With r2SCAN+rVV10, we obtain for the reaction Ge-Se + HF → Ge-F + H-Se of one molecule with one Ge-Se bond in GeSe (amorphous) (at one 2.37 Å bond picked for a low transition state, with the attacked Ge bonded to 2 Se and 2 Ge, and the leaving Se to 2 Ge at an angle of 113° to the bond, with the molecule beside it, before it reacts) (remark: a learned potential made the glass) an internuclear distance r between the attacked germanium and the leaving selenium of 2.41 angstrom, a distance between the attacked Ge and the F of the molecule of 3.25 angstrom, a distance of the transferred hydrogen atom from the molecule's fluorine atom of 0.98 angstrom and a Se(leaving)–H(transferred) distance of 2.05 angstrom.